Formula, System, Method, Remark, Result
InGaZnO4 (amorphous), "O atom (bonded to 1 In and 2 Ga; 2.88 Å from the defect) at an O vacancy holding two H (charge 0; as two H on metals; the missing O was bonded to 3 In and 1 Zn; nearest metals In at 1.8 Å, Zn at 2.0 Å, In at 2.2 Å, In at 2.6 Å and Ga at 3.5 Å)", LAK on r2SCAN geometries, such values missed their lab check; a learned potential made the glass; includes a lasting rearrangement of the glass, ¹⁷O quadrupolar coupling constant C_Q 4.92 MHz
Ga2O3 (amorphous), "O atom (bonded to 3 Ga; 2.69 Å from the defect) at an O vacancy (charge 0; the missing O was bonded to 3 Ga; nearest metals Ga at 1.6 Å, Ga at 1.6 Å, Ga at 1.9 Å, Ga at 3.4 Å and Ga at 3.5 Å)", r2SCAN, such values missed their lab check; a learned potential made the glass, ¹⁷O quadrupolar coupling constant C_Q 6.66 MHz; asymmetry parameter of the nuclear quadrupole interaction 0.31
amorphous In-Ga-Zn-O (In:Ga:Zn = 2:1:1), "O atom (bonded to 3 In and 1 Zn at 1.96 to 2.26 Å), defect-free quenched configuration #2", HSE06 on r2SCAN geometries, such values missed their lab check; a learned potential made the glass, ¹⁷O quadrupolar coupling constant C_Q 2.32 MHz
amorphous In-Ga-Zn-O (In:Ga:Zn = 4:2:3), "O atom (bonded to 1 In and 1 Ga at 1.78 to 2.05 Å), defect-free quenched configuration #4", r2SCAN with semicore states, such values missed their lab check; a learned potential made the glass, ¹⁷O quadrupolar coupling constant C_Q 4.89 MHz
amorphous ternary oxide containing indium and gallium in a mole ratio of 1 to 1, "O atom (bonded to 1 In and 2 Ga; to 2 In and 2 Ga without the defect; 3.51 Å from the defect) at interstitial H (charge -1; as H on metal; nearest metals Ga at 1.7 Å, Ga at 2.2 Å, In at 2.3 Å, In at 2.9 Å and Ga at 3.1 Å)", LAK on r2SCAN geometries, such values missed their lab check; a learned potential made the glass; usually not the lowest form at this charge; includes a lasting rearrangement of the glass, ¹⁷O quadrupolar coupling constant C_Q 4.35 MHz
amorphous In-Ga-Zn-O (In:Ga:Zn = 1:4:1), "O atom (bonded to 3 Ga; 3.16 Å from the defect) at an O vacancy holding two H (charge 0; as two H on metals; the missing O was bonded to 1 In and 2 Ga; nearest metals Ga at 2.1 Å, Ga at 2.4 Å, In at 2.5 Å, Ga at 2.9 Å and Ga at 3.3 Å)", LAK on r2SCAN geometries, such values missed their lab check; a learned potential made the glass, ¹⁷O quadrupolar coupling constant C_Q 4.52 MHz
amorphous In-Ga-Zn-O (In:Ga:Zn = 5:1:6), "O atom (bonded to 2 In, 1 Ga and 1 Zn; 2.87 Å from the defect) at an O vacancy holding one H (charge +1; as H on metal; the missing O was bonded to 1 In, 1 Ga and 1 Zn; nearest metals Zn at 1.8 Å, Ga at 2.0 Å, In at 2.7 Å, Zn at 3.3 Å and Zn at 3.4 Å)", HSE06 on r2SCAN geometries, such values missed their lab check; a learned potential made the glass, ¹⁷O quadrupolar coupling constant C_Q 2.74 MHz
amorphous In-Ga-Zn-O (In:Ga:Zn = 1:3:2), "O atom (bonded to 3 Ga; 3.56 Å from the defect) at an O vacancy holding one H (charge +1; as H on metal; the missing O was bonded to 2 Ga and 1 Zn; nearest metals Ga at 2.0 Å, Ga at 2.0 Å, Zn at 2.9 Å, Ga at 3.2 Å and Ga at 3.3 Å)", r2SCAN, such values missed their lab check; a learned potential made the glass, ¹⁷O quadrupolar coupling constant C_Q 6.36 MHz; asymmetry parameter of the nuclear quadrupole interaction 0.13